Q: What does r²SCAN-D4/SMD//B3LYP-D4 give for the aqueous cleavage of the Si-O bond of SiF3-OHf(OH)3 (a cluster model of a silicate of Hf) by water (helped by H3PO4) (3 further explicit waters, etchant at 1 mol/L, associative path) (remark: this method missed its lab check; includes the metal's uptake of water; the metal may hold too few waters; forms with a further bridge, which can be much lower, were left out)?
A: The ΔG of adduct intermediate IM4 with respect to the separate reactants at 25 °C is -24.9 kJ mol⁻¹, the ΔG of TS5 (Si–O cleavage) vs. separated reactants at 25 °C is -18.3 kJ mol⁻¹ and the ΔG_PC relative to isolated reactants (T = 25 °C) is -53.6 kJ mol⁻¹.